At the DFT (r2SCAN) level, Br|Si3|CH3 at −1.2% strain with 9×10¹² electrons per cm² shows a Stark shift of E$_g$ of 20 meV, a V$_g$ of 0.838 V and a capacitance-equivalent SiO₂ thickness of 1.48 nm. At the LDA (rigid bands) level, F|Si2Ge2|H at −2.6% strain with 15×10¹² electrons per cm² shows a Stark shift of E$_g$ of -112 meV. According to LDA (rigid bands), p-type F/Si$_3$/CN (sheet carrier density 2e13 cm⁻², strain +2%) has a Stark shift of E$_g$ of 12 meV, a V$_g$ of -3.89 V and a capacitance-equivalent SiO₂ thickness of 1.84 nm.